First-principles data

| compound | symmetry | system | theory | frequency below which heat is carried in 100 nm grains (50%) [cm-1] | frequency below which heat is carried in 100 nm grains (90%) [cm-1] |
|---|---|---|---|---|---|
| Se2F | P1 | at 300 K | r2SCAN+rVV10 | 32 | 123 |
| wurtzite-stannite Cu2HgGeS4 | - | at 300 K | r2SCAN | 33 | 103 |
| Ni2FeAsO6 | R3 | at 300 K | r2SCAN+U | 116 | 227 |
| NaSbO3 | Fd-3m | at 300 K | r2SCAN | 80 | 323 |
| Sr3CaPtO6 | R-3c | at 300 K | r2SCAN | 83 | 184 |
| Ca2BN2H | Pnma | at 300 K | r2SCAN | 100 | 215 |
| BaCaSn | P4/nmm | at 600 K | r2SCAN | 56 | 170 |
| stillwellite-type BaBPO5 | - | at 600 K | r2SCAN | 136 | 713 |
| ZrSnO4 | C2/c | at 300 K | r2SCAN | 101 | 331 |
| Li2ZnSiO4 | Pmn21 | at 600 K | r2SCAN | 88 | 237 |
| half-Heusler TmPtSb | - | at 300 K | r2SCAN | 72 | 132 |
| CuBe2GaTe4 | I-42m | at 600 K | r2SCAN+rVV10 | 60 | 115 |
| CaCuO2 | Cmcm | at 300 K | r2SCAN | 115 | 283 |
| 4H-SnSe2 | P63mc | at 300 K | r2SCAN+rVV10 | 67 | 126 |
| BaMnRhO6 | P312 | at 600 K | r2SCAN | 76 | 295 |
| Ba3Ca2Si2N6 | C2/c | at 300 K | r2SCAN | 57 | 258 |
| Cu4O(PO4)2 | Pnma | at 300 K | r2SCAN | 45 | 267 |
| orthorhombic SiAs2 | - | at 600 K | r2SCAN+rVV10 | 71 | 134 |
| TiMnRhGe | F-43m | at 600 K | r2SCAN | 127 | 249 |
| InSnTe | R-3m | at 300 K | r2SCAN+rVV10 | 38 | 63 |
| BaLa2Ta2N6 | I4/mmm | at 300 K | r2SCAN | 101 | 450 |
| Y2ZrS5 | Pnma | at 300 K | r2SCAN | 66 | 167 |
| Lu2Se3 | Fddd | at 600 K | r2SCAN+rVV10 | 38 | 87 |
| SrHgO2 | R-3m | at 600 K | r2SCAN | 50 | 141 |
| LaCoTeO6 | P312 | at 600 K | r2SCAN+U | 86 | 313 |
| ordered ZnSnSb0.5As1.5 | C2 | at 300 K | r2SCAN+rVV10 | 52 | 113 |
| CeCuH4 | Ama2 | at 300 K | r2SCAN | 81 | 132 |
| Cu3(PO4)2 | P-1 | at 600 K | r2SCAN | 100 | 273 |
| RuIrF6 | P312 | at 600 K | r2SCAN | 70 | 152 |
| EuIr4In2Ge4 | I-42m | at 300 K | r2SCAN | 50 | 118 |
| NaCuO | I4/mmm | at 300 K | r2SCAN | 69 | 188 |
| Ca2ZrSnO6 | R3 | at 600 K | r2SCAN | 92 | 268 |